First-principles data

thallium indium iodide TlIn2I3, two-dimensional (2D) nanosheet
functional: DFT-HSE06
electron affinity χ: 2.4 eV

In2SeS, Sb substituting for Se in a sheet, 1 in 8
functional: DFT-PBEsol
remark: doubtful
electron affinity χ: 5.6 eV

rock-salt AlN, (110) surface, 15.7 Å thin film
functional: DFT-PBE
electron affinity χ: 3.3 eV
expt.: AlN (wurtzite, P63mc): electron affinity 1.9 eV (298 K)

TiSiN2O in Cc, (010) surface, 11.6 Å film
functional: TPSS
electron affinity χ: 3.2 eV